DFT results

Crystal  Symmetry  Case  Functional  Remark  Result  experimental value
Pt₅Ni₃  Cmm2, orthorhombic  (100) biaxial strain, ε = +1%  PBE  -  electronic DOS in a window of about ±0.2 eV centered on the Fermi energy 1.604 states/eV per atom; spin polarization around the Fermi energy -51.92 %; largest atomic spin magnetic moment 0.877 Bohr magnetons; E_strain 3.207 meV/atom; mean biaxial stress (tension positive) 3.614 GPa  -
Fe₂NiPdB₄  Pm, monoclinic  -  PBEsol  -  electronic DOS in a window of about ±0.2 eV centered on the Fermi energy 0.343 states/eV per atom; spin polarization around the Fermi energy -22.61 %; largest atomic spin magnetic moment 0.465 Bohr magnetons  -
Ni  Fd-3m, cubic  -  LDA  -  electronic DOS in a window of about ±0.2 eV centered on the Fermi energy 2.037 states/eV per atom; spin polarization around the Fermi energy -55.90 %; largest atomic spin magnetic moment 0.446 Bohr magnetons  Ni (fcc, Fm-3m): ordered moment 0.6 μB (for Ni, 0 K, neutron diffraction)
W₃Mo₄  R3m, rhombohedral  -  PBEsol  -  electronic DOS in a window of about ±0.2 eV centered on the Fermi energy 0.545 states/eV per atom  -
Cu₂NF  P-4m2, tetragonal  biaxially strained by -2.4% in the (001) plane, cell otherwise fixed  PBEsol  -  electronic DOS in a window of about ±0.2 eV centered on the Fermi energy 0.314 states/eV per atom; average Fermi velocity 3.618 10⁵ m/s  -
VZr  Pm-3m, cubic  -  PBEsol  not the ground state  electronic DOS in a window of about ±0.2 eV centered on the Fermi energy 1.481 states/eV per atom; average Fermi velocity 3.517 10⁵ m/s; spin polarization around the Fermi energy -13.50 %; polycrystalline shear modulus in the Voigt-Reuss-Hill approximation 28.89 GPa; E_VRH 79.33 GPa; c11 139.3 GPa  -
MnFe2Ni  C2/m  +1% biaxial strain in the (001) plane  PBEsol  doubtful  electronic DOS in a window of about ±0.2 eV centered on the Fermi energy 1.492 states/eV per atom; average Fermi velocity 2.377 10⁵ m/s; spin polarization around the Fermi energy -11.96 %; largest atomic spin magnetic moment 1.574 Bohr magnetons; E_strain 1.711 meV/atom; mean biaxial stress (tension positive) 2.755 GPa  -
Ag₂NiAl  P3m1, trigonal  pressurized to 2.5 GPa  BLYP  -  electronic DOS in a window of about ±0.2 eV centered on the Fermi energy 0.486 states/eV per atom  -